DFT results

Task: estimate the PBEsol result for tetragonal Cu4TiTe4 (I-42m, #121) (+1.5% uniaxial strain along [110]) (remark: doubtful).
Answer: ε(0) 14.3

Q: What does PBEsol give for rhombohedral ZnSiN2 (R-3m, #166)?
A: The ε(0) is 43.1.

Q: What does LDA give for hexagonal LiO?
A: The ε(0) is 8.4.

Task: estimate the r2SCAN result for monoclinic La2LuScO6 (P2_1/c, #14).
Answer: ε(0) 30.0

Task: estimate the PBEsol result for tetragonal ZrTiPt2Si2 (P-4m2, #115) (-0.8% biaxial strain in the (100) plane) (remark: doubtful).
Answer: ε(0) 21.8

Q: What does r2SCAN give for cubic BaRaCaSeO6 (F-43m, #216) (on the lattice of BaRaCaTeO6)?
A: The ε(0) is 21.3.

Task: estimate the PBEsol result for tetragonal Ca2CuInS4 (I-42m, #121) (remark: doubtful).
Answer: ε(0) 9.0

Task: estimate the PBEsol result for tetragonal ZnAl2Se4 (P-42m, #111) (-0.75% uniaxial strain along [110]).
Answer: ε(0) 9.4

Task: estimate the PBEsol result for tetragonal Rb2Ca2SbBi (P4mm, #99) (-1.5% uniaxial strain along [100]) (remark: doubtful).
Answer: ε(0) 11.9

Q: What does r2SCAN give for tetragonal Cs2Rb2OAt2 (I4/mmm, #139)?
A: The ε(0) is 6.9.

Q: What does PBEsol give for trigonal YGa4AlN6 (P3m1, #156)?
A: The ε(0) is 11.7.

Task: estimate the r2SCAN result for monoclinic Na2MgZrSe4 (P2/m, #10) (-0.5% biaxial strain in the (010) plane) (remark: doubtful).
Answer: ε(0) 27.0

Q: What does PBEsol give for BeCd2ZnS4 (R3m) (+2.4% uniaxial strain along [11-20], other dimensions held)?
A: The ε(0) is 10.1.

In experiments on unstrained Si3N4 (α, P31c), the static permittivity is 7.68 (CVD, at 35 GHz, density 3.15 g/cm3).
Task: estimate the r2SCAN result for alpha-Si3N4 (+4.5% biaxial strain in the (11-20) plane, other dimensions held).
Answer: ε(0) 8.2

Task: estimate the r2SCAN result for AgGaC4N4 (P-43m).
Answer: ε(0) 3.2

Task: estimate the r2SCAN result for rhombohedral K3SbS3 (R3m, #160).
Answer: ε(0) 8.1

Q: What does r2SCAN+D3(BJ)-ATM give for tetragonal SrSc2S4 (I422, #97)?
A: The ε(0) is 12.0.

Q: What does r2SCAN+D4 give for rhombohedral K3TeO3F3 (R3, #146)?
A: The ε(0) is 6.5.

Task: estimate the r2SCAN result for monoclinic Rb2TeS2F4 (C2/m, #12).
Answer: ε(0) 6.1

Task: estimate the r2SCAN result for orthorhombic MgZnTe2 (Pmn2_1, #31).
Answer: ε(0) 8.8

Task: estimate the PBEsol result for monoclinic In2AlAs2P (Cm, #8) (remark: doubtful).
Answer: ε(0) 14.5

Task: estimate the PBEsol result for orthorhombic MgCdZnS3 (Imm2, #44).
Answer: ε(0) 8.4

Task: estimate the LDA result for trigonal SrNiSeO6 (P312, #149) (on the lattice of SrNiTeO6) (remark: doubtful).
Answer: ε(0) 12.3

Q: What does PBEsol give for rhombohedral Ga2Sc3N5 (R3m, #160)?
A: The ε(0) is 12.5.

Q: What does PBEsol give for CsRbK2Br4 (P2/m)?
A: The ε(0) is 5.6.

Task: estimate the PBEsol result for Ba2O8IBr3 (C2).
Answer: ε(0) 7.4

Q: What does PBEsol give for tetragonal Rb2ZnO2 (I4/mmm, #139)?
A: The ε(0) is 6.9.

Q: What does PBEsol give for cubic Rb2SCl6 (Fm-3m, #225)?
A: The ε(0) is 8.4.

Q: What does r2SCAN+D4 give for AsP3 (R3)?
A: The ε(0) is 15.1.

Task: estimate the PBEsol result for cubic CdSc2O4 (Fd-3m, #227).
Answer: ε(0) 16.6

Task: estimate the r2SCAN result for K2PbSTe (P21/m).
Answer: ε(0) 9.3

Q: What does r2SCAN give for cubic Mg2C (Fm-3m, #225) (+0.75% biaxial strain in the (110) plane)?
A: The ε(0) is 15.5.